DFT results

- Mn3PtS8 [No. 166]: HISS hole mass (harmonic mean over directions) 1.046 m_e, largest spin moment on one atom 3.552 μB
- CdZn2Se3 [No. 119], Cd-site Al, 1 of 5 replaced: HSE06 calculated widest gap near the Fermi level 1.980 eV, calculated gap between filled and empty levels 0.000 eV
- Zr3HfTi2Pd6 [No. 65]: PET-MAD-S 1.6 (machine-learned potential) formation energy -0.57 eV/atom
- Sc4SnC2Sb [No. 187], neutral missing Sb atom, supercell of 32 atoms: rSCAN density of states within about 0.4 eV of the Fermi level 0.351 states/eV per atom
- CuHg2BS4 (100) surface [No. 82], thickness t = 10.9 Å: r²SCAN+rVV10 surface energy 0.79 J/m2
- GaAlSe3 [No. 36]: r²SCAN+D3(BJ) mean electron effective mass 0.39 m_e
- Hg2ZnSeTe2 (010) surface [No. 8], thickness t = 4.4 Å: HSE06 ionization energy 5.74 eV
- Ca2LaTaN4 [No. 31], neutral missing N atom (site 2 of 3), 32-atom cell, μ_i = μ_i(pure element): HSE06 (remark: doubtful: it includes the strain energy of another functional's geometry) formation energy 3.64 eV
- Hf2CoN2 [Fmmm]: PBEsol net magnetic moment 0.00 μB/atom
- RbC2N2I3 [No. 59]: PBE0 calculated widest gap near the Fermi level 4.718 eV, calculated gap between filled and empty levels 4.718 eV
- V2Ir3Al [P4/mmm], (110) surface, 5.9 Å film: rMS-RPBEl density of states within about 0.2 eV of the Fermi level 0.970 states/eV per atom
- Hf2SnSe6, two-dimensional (2D) nanosheet: sX-LDA electron affinity 5.92 eV
- MnSn2SbO8 [No. 65]: PBEsol+SOC density of states within about 0.4 eV of the Fermi level 0.142 states/eV per atom, largest spin moment on one atom 3.614 μB, largest orbital moment on one atom, in size 0.008 μB
- Zr6GeSb2 (10-10) surface [No. 189], thickness t = 19.5 Å: HSE06 (remark: doubtful: it includes the strain energy of another functional's geometry) surface energy 1.65 J/m2
- Sr4SiGeO8 [Cmmm]: LDA mean electron effective mass 0.42 m_e
- La3Al3Si (010) surface [No. 44], thickness t = 6.6 Å: LDA density of states within about 0.2 eV of the Fermi level 0.962 states/eV per atom